α-Al2O3, Al-site Be, +2 charge state, S = 3/2, symmetry close to C3 by HSE06 → integrated spin density summed over all Al sites -0.06 electrons, integrated spin density summed over all Be sites -0.01 electrons, integrated spin density summed over all O sites 3.06 electrons
Ir(111), with a quarter layer of O in fcc hollows (2×2), after adsorbing 7.9 F per nm², removal of one surface atom as IrF(g), 1.02 nm² cell by RPBE//r2SCAN+rVV10 (remark: not checked against measurements; a rebuilt layer, which a real surface needn't reach; an upper bound) → lowest-energy removal cost among the sites examined, any ligands taken off the surface 5.65 eV